DFT results

[one-shot HSE06 on r2SCAN+rVV10 orbitals and geometries] freestanding (001)-oriented monoclinic Hf₀.₅Zr₀.₅O₂ (P21/c) thin film with a thickness of 6 cation layers, Hf and Zr in alternate planes, with 1 × (O replaced by 2 F) on each face per 27 Å² cell (remark: not checked against measurements; the k-mesh can miss a band edge): ionisation energy (face with the higher vacuum level) = 8.32 eV, ionisation energy (face with the lower vacuum level) = 8.25 eV, electron affinity (face with the higher vacuum level) = 2.89 eV, electron affinity (face with the lower vacuum level) = 2.82 eV, computed band gap (counting any surface states) = 5.43 eV
[one-shot HSE06 on r2SCAN+rVV10 orbitals and geometries] slab model of the orthorhombic Pca21 ZrO₂ (101) surface (free-standing, 8 cation layers), polar axis c, with 1 × (O replaced by NH) on each face per 37 Å² cell (remark: not checked against measurements; it may have no barrier to the lower form; sensitive to the arrangement of H; only metastable; the k-mesh can miss a band edge): ionisation energy (polarization's positive face) = 4.15 eV, ionisation energy (polarization's negative face) = 6.42 eV, electron affinity (polarization's positive face) = 1.42 eV, electron affinity (polarization's negative face) = 3.69 eV, computed band gap (counting any surface states) = 2.74 eV
[one-shot HSE06 on r2SCAN+rVV10 orbitals and geometries] freestanding (111)-oriented nonpolar Pbcn HfO₂ thin film with a thickness of 5 cation layers, indexed on a 4.9 × 5.7 × 5.2 Å cell, with 4 H2O taken up on each face per 48 Å² cell (remark: this method missed its lab check; some molecules are loosely bound and turn easily; sensitive to the arrangement of H; the k-mesh can miss a band edge): ionisation energy (from the bulk band edge, face with the higher vacuum level) = 8.04 eV, ionisation energy (from the bulk band edge, face with the lower vacuum level) = 7.62 eV